DFT results

formula; space group; theory; result
Pt2Cu3Zn6; P1; DFT (r2SCAN); "⟨q_Bader⟩(Pt) -0.92 e; ⟨q_Bader⟩(Cu) 0.00 e; ⟨q_Bader⟩(Zn) 0.31 e"
LiWBr6; C2/m; r2SCAN+U+rVV10; "⟨q_Bader⟩(Li) 0.91 e; ⟨q_Bader⟩(W) 2.01 e; ⟨q_Bader⟩(Br) -0.49 e"